Calculated properties

- W$_2$MoSi$_6$ (space group C2/m): PET-MAD-S 1.6 (machine-learned potential) (remark: without LO-TO splitting) maximum zone-center phonon frequency (no LO-TO splitting) 441 cm^-1
- ordered In$_{0.5}$Ga$_{0.5}$Se (space group R3m): PBE+D3(BJ) (remark: without LO-TO splitting) maximum zone-center phonon frequency (no LO-TO splitting) 268 cm^-1
- RuWO$_5$ (space group Amm2): PBEsol (remark: without LO-TO splitting) maximum zone-center phonon frequency (no LO-TO splitting) 908 cm^-1
- Ga$_2$AlPAs$_2$ (space group Imm2): PBE (remark: without LO-TO splitting) maximum zone-center phonon frequency (no LO-TO splitting) 401 cm^-1
- In$_2$CS (space group R3m): PBE (remark: without LO-TO splitting) maximum zone-center phonon frequency (no LO-TO splitting) 512 cm^-1
- Sc2VN3 (space group P-3m1): PBE (remark: without LO-TO splitting) maximum zone-center phonon frequency (no LO-TO splitting) 614 cm^-1
- FeCo$_2$Ni (space group P4/mmm): MEAM (force field) (remark: without LO-TO splitting) maximum zone-center phonon frequency (no LO-TO splitting) 413 cm^-1
- VTaC$_2$ (space group P4/mmm): r2SCAN (remark: without LO-TO splitting) maximum zone-center phonon frequency (no LO-TO splitting) 689 cm^-1
- Ru$_3$Ag (space group P4/mmm): PBEsol (remark: without LO-TO splitting) maximum zone-center phonon frequency (no LO-TO splitting) 208 cm^-1
- WMoGeSi$_3$ (space group Amm2): SevenNet-l3i5 (machine-learned potential) (remark: without LO-TO splitting) maximum zone-center phonon frequency (no LO-TO splitting) 448 cm^-1
- TaSiC2 (space group R3m): MACE-MPA-0 (machine-learned potential) (remark: without LO-TO splitting) maximum zone-center phonon frequency (no LO-TO splitting) 645 cm^-1
- Sn$_3$Se$_5$S (space group R3): PET-OMAD-S+D3(BJ) (machine-learned potential) (remark: without LO-TO splitting) maximum zone-center phonon frequency (no LO-TO splitting) 277 cm^-1